Calculated properties

Task: estimate the r2SCAN+rVV10 result for RP-phase Sr₅Hf₄O₁₃ (under stress-free conditions) (remark: not checked against measurements).
Answer: energy relative to 4 perovskite SrHfO₃ + 1 rock-salt SrO 109.5 meV per formula unit